First-principles data

Within PBEsol ΔSCF on r2SCAN+rVV10 geometries, a surface Zr atom (bonded to 6 O; 1.8 Å below the adsorbate-free surface's top heavy atom) beside intact adsorbed Ta(NMe2)5 on monoclinic ZrO2(-111) hydroxylated to 4.5 bridged OH groups/nm² (θ = 0.75 nm⁻²) (remark: its lab check passed, but had no case like this; at best metastable, as a reacted form is lower; a bond of the surface opens; less sure, as electrons probably drifted into a level that the hole pulls down; less sure for a transition metal in a compound) is found to have a core-level Zr 3d5/2 binding-energy shift (relative to the substrate's own line) of 0.02 eV.
Within PBEsol ΔSCF on r2SCAN+rVV10 geometries, a Zr atom (in a molecule with no bond to the surface; bonded to 4 N) of intact adsorbed Zr(NEtMe)4 on NH2- and NH-covered beta-phase Si3N4(0001) (6.0 and 6.0 per nm², respectively) (θ = 0.67 nm⁻²) (remark: not checked against measurements; less sure for a transition metal in a compound) is found to have a core-level Zr 3d5/2 binding-energy shift (relative to Zr bonded to 4 N in gaseous Zr(NEtMe)4) of -0.57 eV.
Within PBEsol ΔSCF on r2SCAN+rVV10 geometries, a Zr atom (in C11H24N3Zr; bonded to 3 N and 5 C, and to O of the surface) of reacted ZrCp(NMe2)3 (turned into C11H24N3Zr (with H from the slab, on O)) on amorphous Al2O3 with a surface OH density of 7.2 nm⁻² (θ = 0.45 nm⁻²) (remark: not checked against measurements; one small patch, and a learned potential made the glass; the surface is metastable, as it has a lower form; other products may be lower; less sure for a transition metal in a compound) is found to have a core-level Zr 3d5/2 binding-energy shift (relative to Zr bonded to 3 N and 5 C in gaseous ZrCp(NMe2)3) of 0.78 eV.
A Zr atom (bonded to 4 Cl, and to 3 F of the surface) of intact adsorbed ZrCl4 on fluorinated monoclinic HfO2(-111), with 18.3 F per nm² (coverage 0.76 per nm²) was studied in PBEsol ΔSCF on r2SCAN+rVV10 geometries (remark: not checked against measurements; the surface is metastable, as it has a lower form; partly dissociated, with a bond stretched by over 18%; less sure for a transition metal in a compound), where its core-level Zr 3d5/2 binding-energy shift (relative to Zr bonded to 4 Cl in gaseous ZrCl4) equals -0.56 eV.